{"formula": "cubic Sc₂TcAl", "sg": "Fm3̄m, #225", "xc": "r2SCAN+rVV10", "formation energy from the elements [eV atom⁻¹]": -0.39}